Simulation summary

Compound; Space group; Case; Method; Remark; Result
electron-impact dissociative attachment of SiFBr gas forming SiBr and F⁻; -; -; PBE0-D3(BJ)//ωB97X-D3(BJ); not checked against measurements; E_th (thermochemical, 0 K) 2.83 eV
PdSi; Pnma, no. 62; 0.2 at.% excess Pd; PBEsol + dilute-defect thermodynamics; "the same calculation in r2SCAN missed its lab check on diffusion in compounds; a lower path may exist"; "apparent b-axis diffusion activation energy at 300 °C, Si antisite–vacancy complex mechanism, formation plus migration 6.25 eV; total effective activation energy along b for diffusion by vacancy pairs (divacancies) at 300 °C, formation plus migration 2.55 eV"
beta-Si3N4; -; P_Si–H_i, charge -1, spin 1/2, about C1 symmetry, nucleus: N with 3 Si at 1.72 to 1.74 Å, 3.0 Å from the atom with the most spin; r²SCAN on HSE06 geometries; "this charge is never the stable one; in a test radical the isotropic part was over 25% off the all-electron value"; "a_iso(¹⁴N) 5.86 MHz; nitrogen-14 anisotropic hyperfine parameter (A∥ − a)/2 2.08 MHz"
amorphous indium gallium zinc oxide with an atomic ratio of In:Ga:Zn = 1:3:2; -; "Zn atom (bonded to 4 O; 3.85 Å from the defect) at an O vacancy (charge +2; the missing O was bonded to 1 In, 1 Ga and 2 Zn; nearest metals In at 2.4 Å, Zn at 2.5 Å, Zn at 2.8 Å, Ga at 3.0 Å and Ga at 3.3 Å)"; r2SCAN; "such values missed their lab check; a learned potential made the glass"; "C_Q(⁶⁷Zn) 25.9 MHz; electric field gradient asymmetry parameter 0.34"